DFT results

InP [F-43m, no. 216], In-site Cd at the 90° P-core Shockley partial, Burgers vector 1/6⟨112⟩, line along ⟨110⟩, glide plane (111), core structure: glide set, with the double-period reconstruction, one defect per 16.7 Å of line by HSE06 on r2SCAN geometries (remark: the same calculation in r2SCAN missed its lab check in Si; includes the potential of a charged line, which depends on the cell) → binding energy to the dislocation (positive = attractive) at a Fermi level 0.55 eV above the VBM 0.62 eV, binding energy to the dislocation (positive = attractive) at a Fermi level 1.35 eV above the VBM 0.62 eV
Pt [Fm-3m], Ta on Pt's site at the 1/2⟨110⟩ 60° dislocation, Burgers vector 1/2⟨110⟩, line along ⟨110⟩, glide plane (111), one defect per 8.3 Å of line by GGA-PBEsol (remark: the same calculation in r2SCAN missed its lab check in other metals) → defect–dislocation interaction energy, with attraction counted as positive 0.12 eV